Formula, Symmetry, Case, Functional, Remark, Enthalpy of formation [eV per atom], observed
monoclinic Sb2 Sc2 Se1 Te5, "Pm, no. 6", -, PBEsol, doubtful: it includes the strain energy of another functional's geometry, -0.71, -
hexagonal RuSi (ruthenium monosilicide), "P6_3/mmc, no. 194", starting from the NiAs-type structure, PBEsol, -, -0.43, RuSi (phase not stated): formation enthalpy -84.098 kJ/mol
monoclinic Mg2CdCaS4 (magnesium cadmium calcium sulfide), "Cm, no. 8", -, LDA, -, -1.45, -
In3PSb2, P3m1, -, PBEsol, -, -0.07, -
orthorhombic FeCo3B2 (iron cobalt boride), "Fmm2, no. 42", -, LDA, doubtful: it includes the strain energy of another functional's geometry, -0.35, -
tetragonal Ba2SrNb3O9 (barium strontium niobium oxide), "P4/mmm, no. 123", -, PBE, -, -2.84, -
CoPtAl2, P4/mmm, -, PET-OMat-S (machine-learned potential), -, -0.77, -
tetragonal Li-Ag-Al compound LiAg2Al, "P4/mmm, no. 123", -, PBE, -, -0.19, -